Within r²SCAN+rVV10, glassy Si0.48N0.52 (density 2.686 g/cm³) (remark: a learned potential made the glass; this method failed its lab check; its conductivities tend to be low) is found to have a Allen-Feldman thermal conductivity (600 K) of 1.50 W/(m K).